DFT results

inward migration of Cl at the NbSi2(10-12) surface with Si termination, Cl areal density 1.0 nm⁻², from the energetically preferred site in the top 2.15 Å to that 2.15–4.3 Å below the surface | r²SCAN+rVV10 on rescaled rev-vdW-DF2 geometries (remark: not checked against measurements; a host atom moved far off its site; metastable, as a structure with a displaced host atom lies over 1 eV lower; the saddle leads to a state with a displaced host atom; not the effective barrier, as the route passes a lower minimum that would trap the atom) | energy of the saddle point relative to the starting site, without zero-point energy: 1.26 eV
4H-silicon carbide (P6_3mc), Cl–Ti complex (Cl_C–Ti_Si), 4H polytype, charge 0, spin 1/2, on the quasi-cubic site of C and the quasi-cubic site of Si, about Cs symmetry, nucleus: Ti with 4 C at 1.96 to 2.39 Å, 1 Cl at 2.41 Å and 1 Si at 2.64 Å, part of the defect and with the most spin | PBEsol on HSE06 geometries (remark: the ground state is unsure) | N↑ − N↓ in the atom's Voronoi cell: 0.594 electrons